Computed values

r²SCAN+rVV10 gives one adsorbed Mo atom on a (111)-oriented Pt substrate compressed by 1.5% along both in-plane directions (remark: the program warned about an electronic state) a shortest distance to an Pt atom at the transition state of the lowest-barrier hop of 2.40 Å, an adatom z coordinate at the saddle point of the easiest hop, with the clean surface's topmost atom at z = 0 of 1.80 Å, a Bader charge at the saddle point for the most favorable hop of 0.98 e and an abs(μ_spin) on the adatom (Hirshfeld, easiest-hop saddle) of 2.04 Bohr magnetons. r²SCAN+rVV10 predicts that a single W adatom on two layers of pseudomorphic Pt on Ru(0001) (remark: the adatom is metastable, as it's lower once it enters or rearranges the surface; the added element's arrangement is assumed) has a minimum adatom–Pt distance in the ground-state adsorption geometry of 2.32 Å, an adsorption height at the most stable site, measured from the clean surface's topmost atom of 1.75 Å, a Bader partial charge at the energetically preferred site of 1.07 e and a magnitude of the Hirshfeld atomic spin population N↑ − N↓ of the adatom at the minimum-energy site of 0.00 Bohr magnetons.